Relaxed structures from a DFT study of randomly placed Re atoms on Cu sites in Cu (Fm-3m); 2.9 per 100 lattice sites

They can include metastable forms, forms that only their symmetry keeps from distorting, and reference structures, such as a clean host or a free molecule. Many lattices were held, and may come from another functional. Learned potentials proposed many of the starting structures, and made any amorphous part.

A periodic cell (202 Cu and 6 Re atoms), relaxed in PBEsol with the lattice free:
208
Lattice="3.5748 -8.9337 8.9248 3.57 -7.1477 -10.7087 12.5272 5.3707 0.0042" pbc="T T T"
Cu 5.289 -7.095 -8.882
Cu 7.159 -5.312 -8.883
Cu 10.764 -5.336 -8.907
Cu 8.954 -3.559 -8.91
Cu 16.087 -3.553 -8.878
Cu 12.523 -3.535 -8.905
Cu 14.315 -1.762 -8.897
Cu 5.355 -8.937 -7.127
Cu 8.945 -8.941 -7.131
Cu 3.552 -7.134 -7.109
Cu 7.157 -7.132 -7.129
Cu 10.747 -7.146 -7.106
Cu 12.506 -5.358 -7.102
Cu 16.115 -5.37 -7.086
Cu 5.36 -5.336 -7.123
Cu 8.96 -5.344 -7.123
Cu 7.158 -3.557 -7.127
Cu 10.735 -3.562 -7.131
Cu 14.305 -3.558 -7.102
Cu 12.517 -1.771 -7.131
Cu 14.298 0.023 -7.121
Cu 8.933 -10.724 -5.355
Cu 7.152 -8.94 -5.364
Cu 5.366 -7.149 -5.357
Cu 8.942 -7.15 -5.352
Cu 3.583 -5.354 -5.367
Cu 7.155 -5.356 -5.358
Cu 5.373 -3.56 -5.357
Cu 8.947 -3.573 -5.355
Cu 7.164 -1.784 -5.362
Cu 10.729 -1.785 -5.362
Cu 12.492 0.014 -5.372
Cu 5.368 -10.728 -5.338
Cu 10.728 -8.939 -5.341
Cu 12.521 -7.153 -5.323
Cu 16.092 -7.149 -5.331
Cu 10.723 -5.363 -5.335
Cu 14.306 -5.358 -5.337
Cu 12.51 -3.574 -5.343
Cu 16.099 -3.568 -5.336
Cu 14.296 -1.786 -5.347
Cu 8.938 -12.499 -3.569
Cu 7.158 -10.722 -3.566
Cu 10.715 -10.712 -3.562
Cu 14.312 -10.715 -3.557
Cu 5.372 -8.943 -3.573
Cu 8.93 -8.933 -3.575
Cu 12.52 -8.94 -3.551
Cu 16.097 -8.924 -3.554
Cu 3.589 -7.161 -3.569
Cu 7.148 -7.157 -3.582
Cu 10.728 -7.154 -3.564
Cu 14.309 -7.144 -3.556
Cu 17.876 -7.127 -3.559
Cu 5.374 -5.366 -3.582
Cu 8.931 -5.377 -3.57
Cu 12.52 -5.359 -3.563
Cu 16.092 -5.348 -3.563
Cu 3.591 -3.578 -3.593
Cu 7.165 -3.579 -3.58
Cu 10.72 -3.591 -3.573
Cu 14.303 -3.568 -3.564
Cu 5.377 -1.786 -3.573
Cu 8.956 -1.794 -3.591
Cu 12.491 -1.805 -3.567
Cu 7.186 0.001 -3.609
Cu 10.727 0 -3.58
Re 14.293 0.016 -3.559
Cu 12.473 1.813 -3.58
Cu 8.918 -14.266 -1.78
Cu 7.137 -12.486 -1.779
Cu 10.724 -12.506 -1.776
Cu 14.315 -12.466 -1.76
Cu 5.357 -10.712 -1.783
Cu 8.94 -10.722 -1.777
Cu 12.509 -10.712 -1.773
Cu 16.108 -10.691 -1.769
Cu 19.644 -10.666 -1.77
Cu 7.157 -8.938 -1.785
Cu 10.723 -8.937 -1.783
Cu 14.308 -8.928 -1.776
Cu 17.879 -8.899 -1.766
Cu 5.376 -7.155 -1.79
Cu 8.946 -7.163 -1.787
Cu 12.517 -7.144 -1.783
Cu 16.094 -7.131 -1.776
Cu 3.601 -5.372 -1.782
Cu 7.165 -5.389 -1.793
Cu 10.726 -5.368 -1.787
Cu 14.308 -5.352 -1.784
Cu 1.745 -3.583 -1.782
Cu 5.407 -3.6 -1.789
Cu 8.942 -3.592 -1.796
Cu 12.512 -3.586 -1.78
Cu 16.103 -3.566 -1.782
Cu 7.192 -1.794 -1.812
Cu 10.714 -1.815 -1.792
Cu 14.301 -1.804 -1.773
Cu 5.435 0.026 -1.817
Cu 8.961 -0.01 -1.804
Cu 12.471 -0.013 -1.777
Cu 10.705 1.801 -1.787
Cu 12.48 3.592 -1.808
Re 3.563 -1.769 -1.698
Cu 7.121 -14.261 0.025
Cu 8.93 -12.496 0.01
Cu 7.149 -10.71 0.003
Cu 10.728 -10.719 0.009
Cu 14.305 -10.693 0.013
Cu 5.367 -8.928 -0.006
Cu 8.944 -8.937 0.004
Cu 12.506 -8.923 -0.004
Cu 16.101 -8.918 0.012
Cu 7.166 -7.161 0.005
Cu 3.578 -7.149 -0.006
Cu 10.731 -7.15 0.001
Cu 14.304 -7.135 -0.004
Cu 17.879 -7.116 0.013
Cu 5.392 -5.388 0.008
Cu 8.956 -5.382 -0.001
Cu 12.511 -5.357 -0.004
Cu 16.095 -5.34 -0.001
Cu 3.574 -3.66 0.012
Cu 7.203 -3.619 -0.002
Cu 10.718 -3.578 0.002
Cu 14.308 -3.574 0.002
Cu 5.516 -1.85 0.005
Cu 1.632 -1.821 0.009
Cu 8.928 -1.804 -0.001
Cu 12.506 -1.802 -0.003
Re 3.58 -0.058 0.006
Cu 7.193 0.006 0.01
Cu 10.704 -0.031 -0.008
Cu 14.294 -0.024 -0.01
Cu 5.389 1.807 0.015
Cu 8.955 1.814 0.006
Cu 12.486 1.759 -0.017
Cu 10.756 3.614 0.006
Re 3.578 -1.756 1.715
Cu 7.144 -12.484 1.794
Cu 5.36 -10.701 1.781
Cu 8.939 -10.712 1.791
Cu 12.523 -10.713 1.782
Cu 7.153 -8.93 1.792
Cu 10.735 -8.931 1.789
Cu 14.301 -8.915 1.774
Cu 5.362 -7.15 1.78
Cu 8.955 -7.155 1.793
Cu 12.516 -7.135 1.779
Cu 16.093 -7.122 1.771
Cu 3.565 -5.381 1.792
Cu 7.176 -5.377 1.791
Cu 10.734 -5.356 1.784
Cu 14.302 -5.345 1.773
Cu 1.748 -3.606 1.793
Cu 5.392 -3.613 1.798
Cu 8.952 -3.581 1.791
Cu 12.512 -3.559 1.775
Cu 16.104 -3.56 1.78
Cu 7.182 -1.813 1.816
Cu 10.718 -1.782 1.785
Cu 14.315 -1.789 1.775
Cu 5.456 0.033 1.824
Cu 8.926 -0.02 1.81
Cu 12.529 -0.034 1.79
Re 10.747 1.775 1.814
Cu 14.309 -7.127 3.545
Cu 12.525 -5.335 3.547
Cu 7.149 -10.707 3.576
Cu 5.354 -8.93 3.568
Cu 8.944 -8.93 3.568
Cu 12.535 -8.925 3.551
Cu 3.572 -7.145 3.564
Cu 7.144 -7.144 3.562
Cu 10.743 -7.134 3.565
Cu 17.87 -7.11 3.555
Cu 5.364 -5.366 3.567
Cu 8.952 -5.348 3.56
Cu 16.085 -5.334 3.555
Cu 3.568 -3.608 3.588
Cu 7.162 -3.581 3.581
Cu 14.304 -3.551 3.551
Cu 10.737 -3.548 3.558
Cu 8.946 -1.795 3.596
Cu 12.522 -1.783 3.573
Cu 10.731 -0.025 3.61
Cu 14.31 -0.004 3.581
Cu 5.34 -10.721 5.348
Cu 5.356 -7.13 5.343
Cu 8.929 -7.123 5.31
Cu 12.555 -7.122 5.319
Cu 7.15 -5.341 5.338
Cu 10.748 -5.31 5.32
Cu 14.3 -5.325 5.336
Cu 12.529 -3.542 5.349
Cu 16.077 -3.547 5.334
Cu 7.141 -8.925 5.35
Cu 3.573 -5.366 5.361
Cu 8.945 -3.564 5.36
Cu 10.735 -1.794 5.382
Cu 14.306 -1.764 5.351
Cu 5.282 -8.893 7.11
Cu 3.557 -7.111 7.138
Cu 7.161 -7.095 7.103
Re 10.75 -7.097 7.104
Cu 8.934 -5.32 7.136
Cu 12.56 -5.299 7.135
Cu 14.327 -3.525 7.138

A periodic cell (202 Cu and 6 Re atoms), relaxed in PBEsol with the lattice free:
208
Lattice="3.572 -7.1613 -10.726 -10.735 3.5627 -7.1449 7.1597 10.7248 -3.5586" pbc="T T T"
Cu 0.001 7.116 -21.417
Cu -3.579 1.761 -19.638
Cu -1.828 3.572 -19.622
Cu -0.016 5.344 -19.625
Cu -5.391 -1.806 -17.854
Cu -3.603 3.557 -17.85
Cu -3.597 -0.031 -17.846
Cu -1.84 1.765 -17.828
Cu -0.032 3.572 -17.827
Cu 1.775 5.347 -17.829
Cu -1.81 5.352 -17.847
Cu -0.015 7.13 -17.843
Cu -5.391 -3.601 -16.064
Cu -7.172 -1.814 -16.079
Cu -3.6 -1.805 -16.057
Cu -5.388 -0.025 -16.072
Cu -1.82 -0.021 -16.057
Cu -3.61 1.764 -16.064
Cu -0.014 1.768 -16.078
Cu 3.596 1.768 -16.077
Cu -1.815 3.554 -16.073
Cu 1.793 3.557 -16.079
Cu 5.387 3.559 -16.073
Cu -3.601 5.345 -16.08
Cu -0.021 5.346 -16.067
Cu 3.6 5.352 -16.079
Cu -1.815 7.131 -16.07
Cu 1.786 7.131 -16.066
Cu -0.026 8.918 -16.076
Cu -3.586 -3.596 -14.29
Cu 0.018 -3.577 -14.289
Cu -5.389 -1.812 -14.292
Cu -1.785 -1.789 -14.288
Cu 1.8 -1.783 -14.29
Cu -7.181 -0.025 -14.304
Cu -3.6 -0.009 -14.283
Cu 0.012 0.002 -14.304
Cu 3.585 -0.011 -14.295
Cu -5.397 1.769 -14.304
Cu -1.799 1.775 -14.305
Cu 1.802 1.778 -14.308
Cu 5.378 1.77 -14.292
Cu 0 3.547 -14.313
Cu -3.609 3.553 -14.309
Cu 3.599 3.551 -14.306
Cu 7.161 3.566 -14.284
Cu -1.815 5.328 -14.302
Cu 1.807 5.326 -14.323
Cu 5.384 5.348 -14.295
Cu -3.599 7.121 -14.291
Cu -0.024 7.124 -14.31
Cu 3.628 7.144 -14.328
Cu -1.808 8.919 -14.279
Cu 1.777 8.928 -14.306
Cu 0.007 -5.381 -12.51
Cu -1.762 -3.591 -12.535
Cu 1.795 -3.581 -12.503
Cu -3.571 -1.81 -12.542
Cu 0.02 -1.787 -12.518
Cu 3.579 -1.783 -12.498
Cu -5.397 -0.015 -12.525
Cu -1.765 0.009 -12.53
Cu 1.791 0.004 -12.513
Cu 5.369 -0.009 -12.504
Cu -7.172 1.757 -12.511
Cu -3.6 1.793 -12.526
Cu 0.017 1.791 -12.524
Cu 3.584 1.777 -12.513
Cu 7.151 1.781 -12.498
Cu -5.405 3.551 -12.514
Cu -1.799 3.553 -12.529
Cu 1.809 3.561 -12.525
Cu 5.38 3.555 -12.511
Cu 8.939 3.565 -12.491
Cu -3.614 5.314 -12.531
Cu -0.002 5.31 -12.537
Cu 3.618 5.329 -12.519
Cu 7.16 5.35 -12.504
Cu -5.411 7.122 -12.528
Cu -1.81 7.096 -12.532
Re 1.823 7.123 -12.527
Cu 5.384 7.127 -12.506
Cu -3.612 8.907 -12.509
Cu -0.022 8.918 -12.499
Cu -1.809 10.725 -12.505
Cu -3.691 7.07 -10.757
Cu 1.798 -5.383 -10.728
Cu 0.011 -3.598 -10.737
Cu 3.567 -3.581 -10.723
Cu -1.747 -1.809 -10.746
Cu 1.784 -1.79 -10.729
Cu 5.359 -1.799 -10.717
Cu -7.177 -0.018 -10.724
Re -3.564 -0.006 -10.732
Cu 0.007 0.006 -10.731
Cu 3.573 -0.003 -10.725
Cu -8.961 1.767 -10.726
Cu -5.403 1.784 -10.71
Cu -1.766 1.81 -10.728
Cu 1.791 1.786 -10.728
Cu 5.367 1.777 -10.725
Cu -7.188 3.551 -10.716
Cu -3.602 3.559 -10.733
Cu 0.015 3.569 -10.728
Cu 3.595 3.554 -10.726
Cu 7.146 3.571 -10.717
Cu -5.422 5.323 -10.734
Cu -1.807 5.319 -10.748
Cu 1.824 5.322 -10.722
Cu 5.378 5.349 -10.712
Cu 8.934 5.35 -10.713
Cu 0.061 7.096 -10.749
Cu 3.61 7.139 -10.697
Cu 7.164 7.132 -10.713
Cu -5.38 8.925 -10.707
Cu 1.808 8.948 -10.696
Cu -3.607 10.718 -10.683
Cu -0.008 10.702 -10.677
Cu -1.794 12.487 -10.68
Re -1.834 8.854 -10.64
Re -1.811 7.18 -8.961
Cu 1.783 -3.593 -8.948
Cu -3.539 -1.804 -8.934
Cu 0.012 -1.811 -8.949
Cu 3.562 -1.798 -8.946
Cu -5.384 -0.023 -8.93
Cu -1.744 -0.006 -8.931
Cu 1.782 -0.006 -8.949
Cu 5.347 -0.011 -8.941
Cu -7.195 1.771 -8.928
Cu -3.567 1.805 -8.939
Cu 0.011 1.798 -8.93
Cu 3.583 1.776 -8.948
Cu -8.956 3.554 -8.911
Cu -5.401 3.585 -8.942
Cu -1.779 3.595 -8.94
Cu 1.807 3.561 -8.938
Cu 5.363 3.566 -8.932
Cu -3.612 5.336 -8.931
Cu -7.172 5.351 -8.906
Cu 0.025 5.354 -8.941
Cu 3.587 5.351 -8.932
Cu 7.151 5.353 -8.92
Cu -5.391 7.117 -8.905
Cu 1.808 7.135 -8.928
Cu 5.384 7.143 -8.918
Cu 8.935 7.14 -8.922
Cu 3.592 8.918 -8.916
Cu -3.687 8.961 -8.858
Cu 0.077 8.965 -8.862
Cu -1.807 10.732 -8.871
Cu 1.838 10.721 -8.891
Cu -0.009 12.504 -8.883
Cu 1.783 -1.806 -7.159
Cu -3.545 -0.019 -7.159
Cu 0.011 -0.022 -7.163
Cu 3.564 -0.016 -7.16
Cu -1.798 1.798 -7.161
Cu 1.809 1.78 -7.167
Cu 5.338 1.773 -7.155
Cu 0.01 3.596 -7.16
Cu 3.574 3.571 -7.156
Cu 5.359 5.357 -7.152
Cu -1.762 -1.812 -7.149
Re -5.359 1.804 -7.13
Cu -7.19 3.575 -7.117
Cu -3.556 3.61 -7.135
Cu -5.386 5.342 -7.114
Cu -1.775 5.348 -7.107
Cu 1.807 5.364 -7.145
Cu -3.618 7.136 -7.11
Cu 0.034 7.146 -7.127
Cu 3.59 7.141 -7.137
Cu 7.151 7.142 -7.131
Cu -1.791 8.947 -7.1
Cu 1.833 8.928 -7.109
Cu 5.378 8.925 -7.126
Cu 0.024 10.734 -7.106
Cu 3.608 10.714 -7.115
Cu 0.001 -1.796 -5.362
Cu -1.792 -0.029 -5.361
Cu 1.799 -0.025 -5.365
Re 0.011 1.789 -5.358
Cu 3.549 1.777 -5.367
Cu 1.815 3.597 -5.354
Cu 3.59 5.369 -5.352
Cu -1.772 7.147 -5.359
Cu -3.531 1.791 -5.341
Cu -5.357 3.589 -5.319
Cu -1.785 3.595 -5.334
Cu -3.577 5.378 -5.337
Cu 0.022 5.362 -5.346
Cu 1.812 7.137 -5.335
Cu 5.371 7.15 -5.346
Cu 3.6 8.928 -5.334
Cu 7.158 8.927 -5.326
Cu 5.382 10.716 -5.331
Cu 0.006 -0.024 -3.551
Cu -5.338 1.785 -3.573
Cu 3.584 3.576 -3.558
Cu 1.805 5.366 -3.551
Cu 3.591 7.15 -3.552
Cu -1.783 1.783 -3.541
Cu 1.804 1.791 -3.544
Cu 0.016 3.596 -3.54
Cu 5.365 8.945 -3.547
Cu 0.009 1.784 -1.776
Cu 1.794 3.58 -1.765

A periodic cell (202 Cu and 6 Re atoms), relaxed in PBEsol with the lattice free:
208
Lattice="-0.0016 7.1235 10.6779 -0.0007 -10.6896 7.1214 14.3882 -0.0004 -0.0021" pbc="T T T"
Cu 14.38 -1.788 1.733
Cu 1.764 0.104 1.736
Re 3.55 -1.77 1.821
Cu 7.188 -1.776 1.786
Cu 10.762 -1.785 1.759
Cu 5.418 0.021 1.789
Cu 8.984 0.002 1.781
Cu 12.572 0.022 1.758
Re 1.877 -1.78 3.518
Cu 12.569 -5.33 3.564
Cu 3.652 -3.652 3.601
Cu 0.016 -3.591 3.556
Cu 7.205 -3.563 3.565
Cu 10.755 -3.572 3.557
Cu 5.428 -1.782 3.587
Cu 8.989 -1.781 3.562
Re 12.582 -1.786 3.563
Cu 0.008 0.034 3.558
Cu 7.212 0.001 3.571
Cu 10.764 0.01 3.562
Cu 3.645 0.095 3.609
Cu 1.792 1.804 3.571
Cu 5.439 1.8 3.576
Cu 8.985 1.792 3.572
Cu 12.566 1.774 3.563
Cu 5.423 -7.133 5.349
Cu 8.981 -7.133 5.347
Cu 12.567 -7.112 5.333
Cu 7.211 -5.353 5.345
Cu 10.765 -5.346 5.343
Cu 8.983 -3.566 5.346
Cu 8.99 0.003 5.349
Cu 10.781 1.784 5.345
Cu 12.575 3.555 5.347
Cu 1.8 -7.083 5.373
Cu 3.624 -5.369 5.371
Cu 14.382 -5.337 5.359
Cu 1.821 -3.591 5.357
Cu 5.426 -3.577 5.361
Cu 12.573 -3.58 5.359
Cu 3.629 -1.786 5.372
Cu 7.209 -1.781 5.353
Cu 10.77 -1.781 5.357
Cu 14.375 -1.783 5.382
Cu 1.814 0.03 5.355
Cu 5.423 0.017 5.359
Cu 12.576 0.02 5.365
Cu 3.612 1.809 5.374
Cu 7.208 1.79 5.351
Cu 14.377 1.784 5.356
Cu 1.795 3.548 5.369
Cu 5.41 3.565 5.353
Cu 3.607 -10.666 7.109
Cu 7.199 -10.684 7.124
Cu 1.789 -8.888 7.085
Cu 5.423 -8.906 7.126
Cu 8.989 -8.909 7.121
Cu 12.553 -8.893 7.112
Cu 3.62 -7.134 7.132
Cu 7.2 -7.131 7.131
Cu 10.777 -7.124 7.116
Cu 14.363 -7.117 7.113
Cu 5.425 -5.353 7.125
Cu 12.561 -5.359 7.113
Cu 1.804 -5.346 7.148
Cu 8.989 -5.349 7.128
Cu -0.001 -3.573 7.12
Cu 3.617 -3.573 7.124
Cu 7.203 -3.568 7.13
Cu 10.776 -3.57 7.121
Cu 1.811 -1.783 7.11
Cu 5.418 -1.785 7.127
Cu 8.985 -1.785 7.13
Cu 12.57 -1.784 7.128
Cu 0.002 0.004 7.125
Cu 3.618 0.002 7.115
Cu 7.198 0.001 7.123
Cu 10.778 0.002 7.127
Cu 1.799 1.783 7.142
Cu 5.411 1.791 7.131
Cu 8.99 1.783 7.12
Cu 12.577 1.788 7.131
Cu 3.605 3.574 7.14
Cu 7.203 3.566 7.123
Cu 10.779 3.563 7.12
Cu 14.375 3.567 7.128
Cu 3.616 -8.901 8.891
Cu 7.216 -8.898 8.911
Cu 10.77 -8.903 8.905
Cu 14.356 -8.885 8.88
Cu 1.797 -7.167 8.875
Cu 5.414 -7.134 8.905
Cu 9 -7.12 8.906
Cu 12.564 -7.133 8.9
Cu 3.625 -5.358 8.884
Cu 7.198 -5.351 8.91
Cu 14.36 -5.357 8.878
Cu 10.79 -5.345 8.903
Cu 1.803 -3.55 8.887
Cu 5.407 -3.568 8.9
Cu 8.989 -3.575 8.904
Cu 12.58 -3.575 8.878
Cu 0 -1.791 8.878
Cu 3.612 -1.786 8.892
Cu 7.199 -1.789 8.904
Cu 10.775 -1.794 8.89
Cu 1.813 -0.021 8.881
Cu 5.406 -0.002 8.897
Cu 8.979 -0.003 8.889
Cu 12.579 -0.009 8.881
Cu 3.605 1.771 8.886
Cu 7.198 1.782 8.898
Cu 10.775 1.783 8.889
Cu 14.383 1.776 8.88
Cu 1.796 3.57 8.889
Cu 5.406 3.562 8.899
Cu 8.984 3.565 8.896
Cu 12.57 3.573 8.89
Cu 3.61 5.345 8.902
Cu 7.208 5.347 8.883
Cu 10.771 5.343 8.903
Cu 14.366 5.338 8.894
Cu 12.572 -1.804 10.643
Cu 0.007 -0.015 10.635
Cu 10.759 -0.01 10.649
Cu 1.801 1.76 10.63
Cu 12.567 1.785 10.636
Cu 14.373 3.546 10.642
Cu 1.785 5.337 10.648
Cu 3.618 -7.152 10.683
Cu 14.356 -7.151 10.684
Cu 7.201 -7.112 10.687
Cu 10.787 -7.128 10.684
Re 1.798 -5.368 10.666
Cu 5.397 -5.348 10.684
Cu 8.994 -5.345 10.684
Cu 12.583 -5.347 10.678
Cu 3.618 -3.556 10.673
Cu 7.19 -3.573 10.68
Cu 10.788 -3.574 10.674
Cu 14.369 -3.562 10.663
Cu 1.808 -1.789 10.672
Cu 5.411 -1.781 10.674
Cu 8.983 -1.797 10.674
Cu 3.605 -0.009 10.661
Cu 7.206 -0.003 10.673
Cu 5.407 1.772 10.668
Cu 8.98 1.785 10.666
Cu 3.605 3.544 10.657
Cu 7.192 3.559 10.673
Cu 10.769 3.562 10.665
Cu 5.43 5.348 10.652
Cu 8.972 5.342 10.674
Cu 12.57 5.335 10.673
Cu 0.001 -1.788 12.447
Cu 3.613 -1.771 12.445
Cu 1.801 0.02 12.433
Cu 5.412 -0.001 12.445
Re 12.565 -0.001 12.43
Cu -0.001 1.775 12.43
Cu 3.616 1.767 12.44
Cu 7.207 1.768 12.449
Cu 10.75 1.786 12.447
Cu 1.783 3.469 12.409
Cu 12.57 3.539 12.435
Cu 8.994 -7.117 12.464
Cu 3.616 -5.356 12.476
Cu 7.188 -5.345 12.462
Cu 10.792 -5.341 12.456
Cu 14.364 -5.349 12.473
Cu 1.796 -3.567 12.461
Cu 5.399 -3.563 12.459
Cu 8.98 -3.576 12.457
Cu 12.58 -3.564 12.457
Cu 7.193 -1.788 12.453
Cu 10.767 -1.81 12.454
Cu 8.992 -0.015 12.451
Cu 5.413 3.546 12.458
Cu 8.965 3.567 12.451
Cu 1.797 -5.343 14.245
Cu 5.412 -5.345 14.25
Cu 8.994 -5.341 14.232
Cu 12.559 -5.346 14.241
Cu 7.189 -3.562 14.236
Cu 10.781 -3.57 14.24
Cu 5.399 -1.781 14.232
Cu 8.985 -1.795 14.235
Cu 3.622 0.027 14.232
Cu 7.2 -0.019 14.234
Cu 14.375 0.02 14.246
Cu 1.806 1.765 14.244
Cu 5.436 1.76 14.243
Cu 8.97 1.772 14.234
Cu 3.614 -3.572 14.251
Cu 14.366 -3.582 14.251
Re 1.8 -1.765 14.27
Cu 12.577 -1.802 14.252
Cu 10.761 -0.006 14.251
Cu 1.791 -3.581 16.028
Cu 5.408 -3.559 16.02
Cu 8.986 -3.564 16.017
Cu 12.564 -3.574 16.027
Cu 3.624 -1.761 16.026
Cu 7.197 -1.787 16.015
Cu 10.777 -1.784 16.017
Cu 14.351 -1.776 16.037
Cu 10.774 -3.567 17.795
Cu 14.357 -3.554 17.779
